DFT results

| formula | case | method | remark | result |
|---|---|---|---|---|
| gaseous AlH(OMe)2 | name: hydridodimethoxoaluminium | ωB97M-V without VV10//ωB97X-D3(BJ) | - | permanent dipole moment (PDM) 1.06 D |
| gaseous TaF5(PMe3) | name: pentafluoro(trimethylphosphine)tantalum | ωB97M-V without VV10//ωB97X-D3(BJ) | - | permanent dipole moment (PDM) 6.40 D |
| gaseous CH3Br | - | ωB97X-D3(BJ) | - | electric dipole magnitude 1.89 D |
| gaseous LaH2(NH2) | name: amidodihydridolanthanum | ωB97M-V without VV10//ωB97X-D3(BJ) | - | permanent dipole moment (PDM) 3.54 D |
| isolated neutral Ru–Bi diatomic system | lowest-lying state found, taken as positive with the positive pole at Bi | scalar-relativistic r2SCAN | - | dipole moment at a separation of 0.4 Å -0.95 D; dipole moment at a separation of 0.45 Å -3.98 D; dipole moment at a separation of 0.5 Å -6.03 D; dipole moment at a separation of 0.6 Å 3.21 D; dipole moment at a separation of 0.7 Å 3.96 D; dipole moment at a separation of 0.8 Å 3.07 D |
| gaseous RuH(CO)3 | name: tricarbonylhydridoruthenium | ωB97M-V without VV10//ωB97X-D3(BJ) | - | permanent dipole moment (PDM) 0.69 D |
| gaseous RuO3(OSi(CH3)(OSiH3)2)(OH) | - | ωB97X-D3(BJ) | a species has a lower, rearranged form | electric dipole magnitude 1.15 D |
| gaseous PbI3 | - | PBE0-D3(BJ) | - | dipole moment of the molecule, μ 1.62 D; HOMO level -7.24 eV; calculated ε_LUMO − ε_HOMO 1.83 eV; E_ZPE 3.4 kJ mol⁻¹; S° at T = 298 K 408 J/(mol K); harmonic wavenumber of the most intense infrared absorption 159 cm-1 |
| gaseous Zn(CF3)2 | - | PBE0-D3(BJ) | - | dipole moment of the molecule, μ 0.00 D; HOMO level -8.76 eV; calculated ε_LUMO − ε_HOMO 7.30 eV; E_ZPE 70.4 kJ mol⁻¹; S° at T = 298 K 403 J/(mol K); harmonic wavenumber of the most intense infrared absorption 1102 cm-1 |
| gaseous AlCl3(SMe2) | - | PBE0-D3(BJ) | - | dipole moment of the molecule, μ 6.22 D; HOMO level -8.55 eV; calculated ε_LUMO − ε_HOMO 7.92 eV; E_ZPE 217.5 kJ mol⁻¹; S° at T = 298 K 441 J/(mol K); harmonic wavenumber of the most intense infrared absorption 572 cm-1 |
| isolated neutral Cr–Tc diatomic system | lowest-lying state found, taken as positive with the positive pole at Tc | scalar-relativistic r2SCAN | - | dipole moment at a separation of 0.6 Å -0.50 D; dipole moment at a separation of 0.7 Å -1.35 D; dipole moment at a separation of 0.8 Å -1.04 D; dipole moment at a separation of 0.9 Å -1.07 D; dipole moment at a separation of 1 Å -1.03 D; dipole moment at a separation of 1.1 Å -0.79 D |
| gaseous Pr(C5HMe4)3 (C5HMe4 has SMILES Cc1c(C)c(C)[cH-]c1C) | from the crystal with space group R-3, 2 formula units per primitive cell | rev-vdW-DF2 | - | magnitude of the molecular dipole 0.03 D; smallest harmonic vibrational wavenumber ν̃_min 36 cm-1; average Pr–C bond length 2.816 Å |
| gaseous SbCl3(PH3) | name: trichloro(phosphine)antimony | ωB97M-V without VV10//ωB97X-D3(BJ) | - | permanent dipole moment (PDM) 4.00 D |
| gaseous RhH(SiH3)(hfac)(CO)2 | hfac: hexafluoroacetylacetonate | ωB97X-D3(BJ) | - | electric dipole magnitude 2.21 D |
| gaseous Al(NHSiH2NHSiH2CH3)(CH3)2 | - | ωB97X-D3(BJ) | - | electric dipole magnitude 2.13 D |
| gaseous Zr(NEt2)4 | - | PBE0-D3(BJ) | - | dipole moment of the molecule, μ 0.60 D; HOMO level -5.50 eV; calculated ε_LUMO − ε_HOMO 5.26 eV; E_ZPE 1451.2 kJ mol⁻¹; S° at T = 298 K 814 J/(mol K); harmonic wavenumber of the most intense infrared absorption 3120 cm-1 |
| gaseous WBr4S, the monomer of W2Br8S2 | from the crystal with space group P21/c, 2 formula units per primitive cell | rev-vdW-DF2 | - | magnitude of the molecular dipole 0.67 D; smallest harmonic vibrational wavenumber ν̃_min 34 cm-1 |
| gaseous SiCl3(dmp) | dmp: 3-dimethylaminopropyl | PBE0-D3(BJ) | - | dipole moment of the molecule, μ 3.60 D; HOMO level -6.71 eV; calculated ε_LUMO − ε_HOMO 6.34 eV; E_ZPE 458.3 kJ mol⁻¹; S° at T = 298 K 475 J/(mol K); harmonic wavenumber of the most intense infrared absorption 2963 cm-1 |
| gaseous GeMe | name: methylgermanium | ωB97M-V without VV10//ωB97X-D3(BJ) | - | permanent dipole moment (PDM) 0.69 D |
| gaseous TeHF | - | PBE0-D3(BJ) | - | dipole moment of the molecule, μ 2.10 D; HOMO level -6.70 eV; calculated ε_LUMO − ε_HOMO 4.14 eV; E_ZPE 20.7 kJ mol⁻¹; S° at T = 298 K 261 J/(mol K); harmonic wavenumber of the most intense infrared absorption 623 cm-1 |
| gaseous InF2(OH) | - | PBE0-D3(BJ) | - | dipole moment of the molecule, μ 2.15 D; HOMO level -9.70 eV; calculated ε_LUMO − ε_HOMO 6.80 eV; E_ZPE 43.6 kJ mol⁻¹; S° at T = 298 K 330 J/(mol K); harmonic wavenumber of the most intense infrared absorption 643 cm-1 |
| gaseous BeBr | name: beryllium monobromide | ωB97M-V without VV10//ωB97X-D3(BJ) | - | permanent dipole moment (PDM) 1.02 D |
| gaseous SiH2(SMe) | name: dihydrido(methanethiolato)silicon | ωB97M-V without VV10//ωB97X-D3(BJ) | - | permanent dipole moment (PDM) 1.43 D |
| gaseous IF4 | name: iodine tetrafluoride | ωB97M-V without VV10//ωB97X-D3(BJ) | - | permanent dipole moment (PDM) 1.39 D |
| an isolated pair of neutral Sc and La atoms | lowest electronic state found, positive if the La end is positive | scalar-relativistic r2SCAN | - | dipole moment at a separation of 0.7 Å -2.32 D; dipole moment at a separation of 0.8 Å 0.32 D; dipole moment at a separation of 0.9 Å 2.45 D; dipole moment at a separation of 1 Å 2.82 D; dipole moment at a separation of 1.1 Å 3.16 D; dipole moment at a separation of 1.2 Å 0.75 D |
| gaseous [Nb(OH)5]2 | - | PBE0-D3(BJ) | - | dipole moment of the molecule, μ 0.01 D; HOMO level -8.61 eV; calculated ε_LUMO − ε_HOMO 7.01 eV; E_ZPE 365.3 kJ mol⁻¹; S° at T = 298 K 560 J/(mol K); harmonic wavenumber of the most intense infrared absorption 3468 cm-1 |
| isolated neutral As–Xe diatomic system | lowest-lying state found, taken as positive with the positive pole at Xe | scalar-relativistic r2SCAN | - | dipole moment at a separation of 1.3 Å 2.33 D; dipole moment at a separation of 1.4 Å 2.56 D; dipole moment at a separation of 1.5 Å 2.79 D; dipole moment at a separation of 1.6 Å 3.00 D; dipole moment at a separation of 1.8 Å 3.30 D; dipole moment at a separation of 2 Å 3.40 D |
| gaseous AuCl(NCMe) | NCMe: acetonitrile | PBE0-D3(BJ) | - | dipole moment of the molecule, μ 10.63 D; HOMO level -7.00 eV; calculated ε_LUMO − ε_HOMO 6.07 eV; E_ZPE 127.1 kJ mol⁻¹; S° at T = 298 K 343 J/(mol K); harmonic wavenumber of the most intense infrared absorption 1456 cm-1 |
| gaseous Zr(N(CH3)2)4 | - | PBE0-D3(BJ) | - | static dipole moment 0.02 D; HOMO energy -5.73 eV; calculated HOMO–LUMO separation 5.42 eV; ZPVE 850.6 kJ mol⁻¹; standard-state entropy at 298 K 636 J/(mol K) |
| isolated neutral Na–Zn diatomic system | lowest-lying state found, taken as positive with the positive pole at Zn | scalar-relativistic r2SCAN | - | dipole moment at a separation of 0.15 Å -5.40 D; dipole moment at a separation of 0.2 Å -5.17 D; dipole moment at a separation of 0.25 Å -3.59 D; dipole moment at a separation of 0.3 Å -2.17 D; dipole moment at a separation of 0.35 Å -1.56 D; dipole moment at a separation of 0.4 Å -0.43 D |
| gaseous Mo(N2) | name: (dinitrogen)molybdenum | ωB97M-V without VV10//ωB97X-D3(BJ) | - | permanent dipole moment (PDM) 0.23 D |
| gaseous RuI | name: ruthenium monoiodide | ωB97M-V without VV10//ωB97X-D3(BJ) | - | permanent dipole moment (PDM) 4.88 D |